Calculations on the reaction Ru(dmbd)(CO)3* → Ru(CH3C(CH)C(CH2)CH3)(CO)3* + H* on Ru(0001) precovered with 7.5 NH per nm² (1.59 nm² cell, dmbd: 2,3-dimethylbutadiene) with r²SCAN+rVV10//rev-vdW-DF2 (remark: the same calculation in rev-vdW-DF2 missed its lab check on clean surfaces' barriers) yield an Ea from the adsorbed reactant of 1.19 eV and a transition-state energy relative to the gas-phase reactant of -2.45 eV.

With scalar-relativistic PBE0, we obtain for a neutral Ag atom interacting with a neutral Ba atom in vacuum (lowest electronic state found, head-on collision, by centre-of-mass energy) (remark: not checked against measurements) a minimum internuclear distance at a collision energy of 1000 eV of 0.729 Å and a minimum internuclear distance at a collision energy of 3000 eV of 0.527 Å.